Simulation summary

According to r2SCAN+rVV10 on rev-vdW-DF2 geometries, an ordered monolayer of the carboxylic acid C7HF5O2 (R-COOH → RCOO* + H*, R = pentafluorophenyl, H* on a surface anion) on bare rutile SnO2(110) (2.33 molecules per nm², 1 per cell) (remark: not checked against measurements; sensitive to the slab's thickness) has a reaction energy per molecule (from the uncoated surface and the gas, negative if favourable) of -3.23 eV.